1. BaSr2As2 (#164), V_As defect: r²SCAN+rVV10 with HSE06 band edges (remark: further charges may be stable) emission linewidth at 300 K for electron capture by the +2 charge state 0.28 eV
2. ordered MgTe0.75S0.25 (100) surface (#31), top layer Mg, then 2 Te, from the bulk band edges: r²SCAN+rVV10 IP 6.28 eV
3. In2GeS4 (#62), In_Ge defect: HSE06 (0/+) charge transition level above the VBM 0.57 eV, (0/+) charge transition level below the CBM 0.72 eV, (−/0) charge transition level above the VBM 0.94 eV, (−/0) charge transition level below the CBM 0.35 eV
4. C12H8Hg2I4N6 (111) surface (#2), top layer I (out of C2N2I), then I and, on the other side, top layer 2 H, then H, C2N2 (out of C2N2I) and CN: r²SCAN+rVV10 average surface formation energy 0.18 J m⁻², occupied surface-state energy referenced to the valence band top 0.15 eV, average isotropic surface stress (positive = tensile) 0.0 N/m
5. BaNb2O6 (C2221), (110) surface, ending in 2 O over Ba: r2SCAN γ_surf 1.15 J m⁻²
6. BaCu3O4 (#65), neutral V_Cu defect, Cu-rich growth conditions, 2c site at fractional coordinates (0.5, 0, 0.5): r2SCAN formation energy E_f 1.15 eV
7. LaInTeO6 (0001) surface (#149), top layer a half layer of La, then 3 O, from the bulk band edges: r2SCAN electron affinity χ 1.76 eV
8. La3Ni4P4O2 (1114) surface (#139), top layer Ni2P (out of LaNi2P), then P, La (out of LaO2), Ni2P (out of LaNi2P) and P: r2SCAN WF 3.91 eV
9. Ba2MgC6O6N6 (#148), Li_Mg defect: r²SCAN with HSE06 band edges (remark: further charges may be stable) (−/0) charge transition level above the VBM 0.91 eV, (−/0) charge transition level below the CBM 4.79 eV
10. MnTiVSe2S2 (201) surface (#8), top layer a half layer of Mn, then S, from the bulk band edges: HSE06 IP 5.02 eV
11. tetragonal MnV2O4 (110) surface (#88), top layer a half layer of Mn, then 2 O, from the bulk band edges: HSE06 IP 4.94 eV
12. Fe3AlC (R-3m), neutral Al vacancy, Al-rich: r2SCAN ΔE_f without atomic relaxation 2.84 eV, ΔM_tot 0.6 μB
13. PdSn3 (110) surface (#64), top layer a half layer of Sn, then Pd: r2SCAN Δz of surface Sn (positive away from the slab center) -0.59 Å
14. AgBS2 (#161), V_S defect: HSE06 (remark: further charges may be stable) (0/2+) charge transition level above the VBM 0.20 eV, (0/2+) charge transition level below the CBM 2.84 eV, (−/0) charge transition level above the VBM 2.57 eV, (−/0) charge transition level below the CBM 0.47 eV
15. wurtzite AlN (#186), Ge_Al-S_N pair: PBE0 (0/2+) charge transition level above the VBM 4.27 eV, (−/0) charge transition level above the VBM 5.67 eV, (2−/−) charge transition level above the VBM 5.90 eV
16. InGaZnO4 (#10), Hf_In-V_In pair, long-range-ordered alloy: r2SCAN (remark: Hf_In–v_In can rearrange into a lower defect) association energy for Hf_In• + V_In′′ -> (Hf_In-V_In)′ (energy released on pairing) 1.14 eV, association energy for Hf_In• + V_In′′′ -> (Hf_In-V_In)′′ (energy released on pairing) 1.40 eV